Calculated properties

With GGA-PBEsol, we obtain for TiNbRu2(110) in No. 225 (4.4 Å slab) a surface energy of 2.34 J/m².